First-principles data

CdPb2SeTe2 (space group I-4m2), on the lattice of CdHg2SeTe2; r²SCAN; mean distance to the nearest neighbour: 2.718 Å; mean distance from the Pb site to its 4 nearest neighbours: 2.850 Å
MgCd4Se5 (space group I-4m2), on the lattice of MgCd4S5; r²SCAN; mean distance to the nearest neighbour: 2.518 Å; mean distance from the Se site to its 4 nearest neighbours: 2.528 Å
Ga2BP3 (space group Cmc21), +1.5% uniaxial strain along [010], other dimensions held; r²SCAN; mean distance to the nearest neighbour: 2.116 Å; shortest distance from P to its first shell of neighbours: 1.993 Å; longest distance from P to its first shell of neighbours: 2.058 Å
WMo₂ (space group P1̄, no. 2), +3% (010) biaxial strain, out-of-plane dimension fixed; r²SCAN; mean distance to the nearest neighbour: 2.739 Å; shortest distance from Mo to its first shell of neighbours: 2.737 Å; longest distance from Mo to its first shell of neighbours: 2.823 Å
Ti2N2O (space group I4/mmm), on the lattice of Zr2N2O; r²SCAN; mean distance to the nearest neighbour: 2.038 Å; mean distance from the Ti site to its 5 nearest neighbours: 2.121 Å
strontium dioxide (SrO₂) (space group Immm, no. 71), +2% uniaxial deformation along [100], cell otherwise fixed; HSE; mean distance to the nearest neighbour: 1.844 Å; shortest distance from O to its first shell of neighbours: 1.485 Å; longest distance from O to its first shell of neighbours: 1.485 Å
LaMoNAs (space group P4/nmm, no. 129), lattice fixed to that of LaRuNAs; r²SCAN; mean distance to the nearest neighbour: 2.093 Å; mean distance from the Mo site to its 4 nearest neighbours: 2.463 Å
Pd3Ag (space group Pm-3m), -2.25% biaxial strain in the (001) plane, other dimensions held; r²SCAN; mean distance to the nearest neighbour: 2.731 Å; shortest distance from Ag to its first shell of neighbours: 2.731 Å; longest distance from Ag to its first shell of neighbours: 2.763 Å
zincblende boron nitride, +1.5% [110]/[001] shear strain; HSE; mean distance to the nearest neighbour: 1.547 Å; shortest distance from N to its first shell of neighbours: 1.547 Å; longest distance from N to its first shell of neighbours: 1.567 Å
KTlO₂ (space group P3̄m1, no. 164), lattice fixed to that of KInO₂; r²SCAN; mean distance to the nearest neighbour: 2.380 Å; mean distance from the Tl site to its 6 nearest neighbours: 2.282 Å
TaPdS2 (space group P-6m2), on the lattice of VPdS2; GGA-PBEsol; mean distance to the nearest neighbour: 2.218 Å; mean distance from the Ta site to its 6 nearest neighbours: 2.368 Å
Cs₂K₃NaH₄F₂ (space group C2, no. 5), +1.5% (001) biaxial strain, out-of-plane dimension fixed; r²SCAN; mean distance to the nearest neighbour: 2.580 Å; shortest distance from Na to its first shell of neighbours: 2.303 Å; longest distance from Na to its first shell of neighbours: 2.492 Å
Hf₂GaSi₃ (space group R3̄m, no. 166), lattice fixed to that of Hf₂GaAl₃; r²SCAN; mean distance to the nearest neighbour: 2.758 Å; mean distance from the Si site to its 6 nearest neighbours: 2.619 Å
CuAuAgIn (space group I-4m2), on the lattice of PdAuAgIn; r²SCAN; mean distance to the nearest neighbour: 2.874 Å; mean distance from the Cu site to its 12 nearest neighbours: 2.912 Å
MgIn₂GeN₄ (space group I4̄, no. 82), lattice fixed to that of MgGa₂GeN₄; r²SCAN; mean distance to the nearest neighbour: 1.880 Å; mean distance from the In site to its 4 nearest neighbours: 2.059 Å
SrBiBO₄ (space group C2/m, no. 12), lattice fixed to that of BaBiBO₄; r²SCAN; mean distance to the nearest neighbour: 1.752 Å; mean distance from the Sr site to its 9 nearest neighbours: 2.846 Å
dialuminum triselenide (Al₂Se₃) (space group Cc, no. 9), +2% (001) biaxial strain, out-of-plane dimension fixed; r²SCAN; mean distance to the nearest neighbour: 2.369 Å; shortest distance from Al to its first shell of neighbours: 2.321 Å; longest distance from Al to its first shell of neighbours: 2.466 Å
HfOSe (space group P4/nmm, no. 129), lattice fixed to that of HfOS; r²SCAN; mean distance to the nearest neighbour: 2.352 Å; mean distance from the Se site to its 13 nearest neighbours: 2.895 Å
ordered Si₀.₅Ge₀.₅ (space group P4₃22, no. 95), +2.4% uniaxial deformation along [001], cell otherwise fixed; r²SCAN; mean distance to the nearest neighbour: 2.404 Å; shortest distance from Ge to its first shell of neighbours: 2.421 Å; longest distance from Ge to its first shell of neighbours: 2.458 Å
RbMgAs (space group P4/nmm), on the lattice of RbMgP; r²SCAN; mean distance to the nearest neighbour: 2.948 Å; mean distance from the As site to its 4 nearest neighbours: 2.682 Å
Co₃Ga₂Ge (space group Cmmm, no. 65), +1.2% [100]/[001] shear strain; r²SCAN; mean distance to the nearest neighbour: 2.441 Å; shortest distance from Co to its first shell of neighbours: 2.417 Å; longest distance from Co to its first shell of neighbours: 2.972 Å
strontium indium oxide (SrIn₂O₄) (space group Pnma, no. 62), -3% (010) biaxial strain, out-of-plane dimension fixed; r²SCAN; mean distance to the nearest neighbour: 2.179 Å; shortest distance from In to its first shell of neighbours: 2.098 Å; longest distance from In to its first shell of neighbours: 2.231 Å
aluminium nitride (AlN), +4.5% [11̄00]/[112̄0] shear strain; r²SCAN; mean distance to the nearest neighbour: 1.879 Å; shortest distance from Al to its first shell of neighbours: 1.879 Å; longest distance from Al to its first shell of neighbours: 1.899 Å
zinc monoxide (ZnO), +3% [0001]/[112̄0] shear strain; r²SCAN; mean distance to the nearest neighbour: 1.975 Å; shortest distance from Zn to its first shell of neighbours: 1.975 Å; longest distance from Zn to its first shell of neighbours: 1.980 Å
Hf₂PbGeO₈ (space group Cmm2, no. 35), lattice fixed to that of Hf₂SnGeO₈; r²SCAN; mean distance to the nearest neighbour: 1.958 Å; mean distance from the Pb site to its 6 nearest neighbours: 2.134 Å
VTaNb (space group P3m1, no. 156), lattice fixed to that of TiTaNb; GGA-PBEsol; mean distance to the nearest neighbour: 2.797 Å; mean distance from the V site to its 14 nearest neighbours: 3.007 Å
In3Al3PSb5 (space group P3m1), on the lattice of In3Al3PAs5; r²SCAN; mean distance to the nearest neighbour: 2.480 Å; mean distance from the Sb site to its 4 nearest neighbours: 2.563 Å
W₃Hg (space group Pm3̄n, no. 223), lattice fixed to that of Ta₃Hg; GGA-PBEsol; mean distance to the nearest neighbour: 2.694 Å; mean distance from the W site to its 14 nearest neighbours: 3.041 Å
AuMgCu₂ (space group P4/mmm, no. 123), lattice fixed to that of AuAgCu₂; r²SCAN; mean distance to the nearest neighbour: 2.692 Å; mean distance from the Mg site to its 12 nearest neighbours: 2.740 Å
Ti₂BN (space group Cmcm, no. 63), +0.75% [100]/[010] shear strain; r²SCAN; mean distance to the nearest neighbour: 1.954 Å; shortest distance from Ti to its first shell of neighbours: 2.002 Å; longest distance from Ti to its first shell of neighbours: 2.174 Å
MgCdSi₂P₄ (space group I4̄, no. 82), +2.4% (001) biaxial strain, out-of-plane dimension fixed; HSE; mean distance to the nearest neighbour: 2.363 Å; shortest distance from P to its first shell of neighbours: 2.281 Å; longest distance from P to its first shell of neighbours: 2.628 Å
Cs₂SrCd₂S₄ (space group C2/m, no. 12), lattice fixed to that of Cs₂SrZn₂S₄; r²SCAN; mean distance to the nearest neighbour: 2.751 Å; mean distance from the Cd site to its 4 nearest neighbours: 2.556 Å